CCSD(T)//PBE0-D3(BJ) predicts that the gas-phase reaction BH2(NHMe) → BH2 + NHMe (remark: not checked against measurements) has a bond dissociation enthalpy, ΔH_298 of 570.3 kJ mol⁻¹. optB88-vdW//rev-vdW-DF2 predicts that the reaction SiH2Cl2* → SiH2Cl* + Cl* on Si-terminated NiSi2(111) (remark: the same calculation in rev-vdW-DF2 missed its lab check) has a forward activation barrier from the adsorbed reactant of 0.60 eV and a transition-state level on the energy profile, with the gas-phase reactant as zero of 0.15 eV. B2GP-PLYP-D3(BJ)//ωB97X-D3(BJ) predicts that the gas-phase dissociative ionization e⁻ + NiOCl → NiO + Cl⁺ + 2 e⁻ (remark: not checked against measurements; spin-contaminated) has a thermodynamic threshold (T = 0 K) of 16.66 eV. transition-state theory on optB88-vdW//r2SCAN+rVV10 gives the reaction HfCl4 → HfCl3* + Cl* at a full inhibitor layer of (dimethylamino)trimethylsilane (bound by SiMe3(NMe2) → SiC5H14N* + ½ H2; 1.8 per nm²) on bare Pt(111) (1.67 nm² cell, gas at 10 Pa) (remark: not checked against measurements; from a constrained structure, not a true saddle; the inhibitors move aside, over an unknown barrier; the product can fall back, so it assumes a further step that takes 1 s; the top may be a constrained point on the way into the layer; with estimated vibrations) a lg(r$_{net}$ / s⁻¹) per site, competing pathways excluded, T = 150 °C of -1.5, a lg(r$_{net}$ / s⁻¹) per site, competing pathways excluded, T = 250 °C of -3.6 and a lg(r$_{net}$ / s⁻¹) per site, competing pathways excluded, T = 350 °C of -5.0. harmonic transition-state theory on r2SCAN+rVV10//rev-vdW-DF2 predicts that the SiCl* ⟶ Cl* + Si* dissociation on the Si-terminated (110) facet of Mo$_3$Si (remark: the same calculation in rev-vdW-DF2 missed its lab check on barriers) has a log10(k$_f$/s⁻¹) at 200 °C of 8.7, a log10(k$_f$/s⁻¹) at 300 °C of 9.3, a log10(k$_f$/s⁻¹) at 400 °C of 9.8 and a log10 of the site-normalized backward rate constant in s⁻¹ at unit coverages, 300 °C of 8.6. r2SCAN+rVV10 gives the band of the scissor of SiH2 bonded to Ge and Si (one mode per cell) at the reacting site after the step Si2H6(g) → Si2H5* + H* (at neighbouring atoms of two dimers in one row (bare Si and bare Ge)) on clean (2 × 1) Si(001) surface (2.4 nm² cell) (remark: not checked against measurements; this method's intensities are noisy on Si and Ge, and weak ones by twofold or more; the product may have lower forms) a per-cell infrared absorption intensity for light polarized normal to the surface of 12 km/mol. r2SCAN+rVV10 gives the reaction [C4H9O3P]H* + MoCl5 → [C4H9O3P]MoCl4* + HCl at a full inhibitor layer of butylphosphonic acid (bound by BuPO3H2 → PC4H10O3* + ½ H2; 5.6 per nm²), less one molecule per cell, on bare (100) face of TiN (1.78 nm² cell) (remark: an unconfirmed saddle) a d(H–Cl) of the reacting pair at the TS of 1.32 Å, a d(Mo–O) of the reacting pair at the TS of 2.14 Å, a d(O–H) of the reacting pair at the TS of 1.83 Å and a d(Mo–Cl) of the reacting pair at the TS of 3.91 Å. ωB97X-D3(BJ) gives gaseous CuCp (name: (cyclopentadienyl)copper) a zero-point vibrational energy of 2.257 eV. r2SCAN+rVV10//rev-vdW-DF2 gives *CH$_3$CH(CH$_3$)OH → *CH$_3$CH(CH$_2$)OH + *H on Ir(111) predosed with fluorine to 11.6 atoms nm⁻² (1.03 nm² cell) (remark: the same calculation in rev-vdW-DF2 missed its lab check on clean surfaces' barriers; any barrier to entering the layer is left out) a transition-state level on the energy profile, with the gas-phase reactant as zero of -2.26 eV. ωB97X-D3(BJ) predicts that the pre-abstraction complex for ScCl$_3$ + CH$_3$ → ScCl$_2$ + CH$_3$Cl (gas phase) (doublet) has an entropy difference ΔS vs. free reactants (298 K, 1 bar) of -114.7 J/(mol K), a length of the extra scandium-carbon bond connecting the two reaction partners of 2.53 Å, an order of the additional scandium-carbon bond between the two reacting species from Mayer analysis of 0.41, a net Hirshfeld charge on the first reactant moiety of -0.24 e and an integrated spin density on the atoms of reactant 1 of 0.16. ωB97X-D3(BJ) gives gaseous BHMe2⁺ (doublet, cation of: dimethylborane) a zero-point vibrational energy of 2.193 eV. r2SCAN with HSE06 band edges predicts that Al$_{\mathrm{Ti}}$ in rutile titanium(IV) oxide (with the pure elements as reservoirs) (remark: not checked against measurements) has a formation energy ΔE$_f$ with the Fermi level at the center of the bandgap of 1.54 eV and a thermodynamically stable charge state at E$_F$ = E$_{VBM}$ + E$_g$/2 of -1 e. RPBE on r2SCAN geometries predicts that Pt_Ta in a-Ta$_{50}$Si$_{20}$N$_{30}$ (mean over sites) (remark: not checked against measurements; a learned potential made the glass) has an E$_{sub}$ (vs. bulk Pt and bulk Ta) of 0.83 eV. ωB97M-V/SMD//B3LYP-D4 gives the third transition state in the aqueous cleavage of the Si-H bond of Si(NH2)3-H (a cluster model of hydrogen-rich nitride or polysilazane) by OH⁻ (3 further explicit waters, etchant at 1 mol/L, associative path; at this point: H transfer) a net atomic charge of the silicon centre from intrinsic atomic orbitals of 1.77 e and a leaving H atom charge (IAO) of -0.44 e. r2SCAN predicts that interstitial hydrogen in amorphous indium gallium oxide (In:Ga = 3:1) (180-atom sample no. 4) (remark: a learned potential made the glass; the activation energy is too high, to judge by measurements) has a percolation barrier for migration, referenced to the deepest site, charge +1 of 1.17 eV. r2SCAN gives the O$_2$ interstitial in melt-quenched amorphous InGaZnO$_4$ (quench rate: 3 K/ps) (at a site beside a void where it rests at charge 0 as a triplet O2 molecule, with O bonded to In at 2.58 Å, and O bonded to no metal) (remark: a learned potential made the glass; not checked against measurements, and a related check on crystals missed; one site in one model) a U_eff of 0.26 eV.